Computed values

At the PBEsol level, a He interstitial defect in Ni (Fm-3m, cubic) (in the lowest form on its migration path) shows an on-site magnetic moment of the solute of 0.0 μ_B and a difference in total spin moment between the defective and perfect supercells, M(defect) − M(perfect) of -0.8 μ_B.